Task: estimate the DFT-HSE06 result for C on O's site next to In on Hf's site in monoclinic HfO2 (P21/c) (charge 0, spin 1/2, on the O site with 3 Hf at a mean 2.08 Å, about C1 symmetry, nucleus: Hf with 7 O at 2.04 to 2.26 Å, 3.02 Å from the atom with the most spin) (remark: the isotropic part lacks core polarization).
Answer: ¹⁷⁷Hf A-tensor eigenvalue of smallest magnitude 26.8 MHz, ¹⁷⁷Hf principal hyperfine coupling constant (middle by magnitude) 27.2 MHz and principal component of A(¹⁷⁷Hf) with the largest absolute value 32.8 MHz